Li2Ni3SbO8 in R-3 by r²SCAN+U → net moment 0.21 μB per atom